DFT results

[optB88-vdW//rev-vdW-DF2] the reaction SiHCl3* → SiHCl2* + Cl* on Si-terminated TaSi2(10-12) precovered with 7.9 Br per nm², 1.53 nm² cell (remark: the same calculation in rev-vdW-DF2 missed its lab check on clean surfaces' barriers; the layer has a lower arrangement that the search missed; the surface itself rearranges; the layer rearranges into a higher form than its reference, and a lower one may exist; may include a further rebuilding of the surface; only an estimate, as no saddle converged): apparent activation barrier, referenced to the gas-phase reactant = 2.00 eV
[r2SCAN on HSE06 geometries] polar orthorhombic HfO2 in Pca21, Y_Hf–Zr_Hf, charge +1, spin 1, about C1 symmetry, nucleus: Hf with 7 O at 2.02 to 2.18 Å, 2.18 Å from the atom with the most spin (remark: the electron may be partly the host's own): net unpaired spin inside the atomic Voronoi polyhedron = -0.021 electrons
[HSE06 hybrid DFT] monoclinic O2Zr, C_O–Ta_Zr, charge 0, spin 1/2, on the O site with 4 Zr at a mean 2.21 Å, about C1 symmetry, nucleus: O with 3 Zr at 2.15 to 2.28 Å and 1 Ta at 2.21 Å, 2.54 Å from the atom with the most spin (remark: this charge is never the stable one): integrated p spin density inside the atomic PAW sphere = 0.044 electrons
[r2SCAN meta-GGA] anatase O2Ti, Mn_Ti, total magnetic moment 4 μB for q = -1 and 5 μB for q = -2 (remark: the carrier changes its orbital on the way; one charge would lose its carrier to a band; from an extrapolated curve; such barriers missed their lab check, and real ones can be far lower): classical electron capture barrier at charge -1 from the configuration coordinate diagram = 0.31 eV, Marcus-theory energy barrier to electron capture, initial charge -1 = 0.28 eV
[HSE06 hybrid DFT] 3C-CSi in F-43m, Zn_Si, 3C polytype, charge +1, spin 3/2, about Td symmetry, nucleus: Si with 4 C at 1.88 to 1.89 Å, 3.59 Å from the atom with the most spin, mean of 6 alike (remark: the isotropic part lacks core polarization): Fermi-contact hyperfine coupling a for silicon-29 = 0.61 MHz, ²⁹Si anisotropic hyperfine parameter b (with A∥ = a + 2b) = -0.12 MHz
[r2SCAN+rVV10] WCl5 on hydroxylated β-Ga2O3(010) (5.8 terminal and 5.8 bridging OH per nm²), intact molecule, surface coverage 0.73 nm^-2 (remark: not checked against measurements; a bond of the surface opens): adsorbate binding energy E_b (more negative = stronger binding) = -2.64 eV
[r2SCAN meta-GGA] a-In–Ga–Zn–O with cation ratio In:Ga:Zn = 2:1:3, O atom (bonded to 2 In and 2 Zn; 3.61 Å from the defect) at interstitial H (charge -1; as a hydroxyl; nearest metals Zn at 2.6 Å, Zn at 2.6 Å, In at 2.6 Å, In at 2.8 Å and In at 2.8 Å) (remark: such values missed their lab check; a learned potential made the glass; it may ionize in a larger cell; metals trap two of the electrons, and in HSE06 such forms are almost never as stable as charge +1; includes a lasting rearrangement of the glass): C_Q(¹⁷O) = -3.00 MHz, η (EFG) = 0.54
[r2SCAN + transition-state theory with a kT/h prefactor] V_O near the HfO2/GaAs(001) interface (Ga-terminated GaAs), 0.1 Å into the GaAs from interface 1, the upper cation-terminated (001) face of GaAs against HfO2, total charge 0, reaction: the O vacancy + H2 → 2 H on its cations (remark: one path at one site in one model; the products have a lower arrangement; not checked against measurements): log10 of the ZPE-corrected reverse rate constant in s⁻¹ at 125 °C = -0.6, log10 of the ZPE-corrected reverse rate constant in s⁻¹ at 400 °C = 5.1
[r2SCAN+rVV10] adsorbate-free Mo(110), band of the umbrella of CH3 bonded to C (4 modes per cell) at the reacting site after the step SiH3(NiPr2) → SiH3* + NiPr2*, A_cell = 1.1 nm² (remark: not checked against measurements; the product may have lower forms): IR band intensity per simulation cell (electric field along the surface normal) = 4.5 km/mol
[harmonic transition-state theory on RPBE//rev-vdW-DF2] HfF2* + H* → HfF* + HF* on HfN(100) (Hf/N termination) (remark: freeing the products takes more than this barrier; the path's real top is probably higher; only an estimate, as no saddle converged; a reactant or product has no intact minimum): common logarithm of the rate constant of the forward reaction in s⁻¹ per site, at 200 °C and unit coverages = -19.9, common logarithm of the rate constant of the forward reaction in s⁻¹ per site, at 300 °C and unit coverages = -14.2, common logarithm of the rate constant of the forward reaction in s⁻¹ per site, at 400 °C and unit coverages = -10.2
[rev-vdW-DF2] CH3OH* → CH3O* + H*, Ru(0001), 1.9 chd nm⁻² precoverage, 1.59 nm² cell, chd: 1,3-cyclohexadiene (remark: not checked against measurements): energy of reaction with all species adsorbed separately = -0.57 eV
[HISS] substitutional C on an O site with added H near the amorphous Al2O3/amorphous InGaZnO4 interface, at a depth of 1.2 Å in amorphous InGaZnO4 from interface 1 (remark: one site in one model; includes a wider rearrangement of the stack; the passivant doesn't stay bonded at the defect; not checked against measurements): energy released on binding a free H atom, with the defect in charge state +2 both before and after = 2.84 eV, energy released on binding a free H atom, with the defect in charge state +1 both before and after = 2.79 eV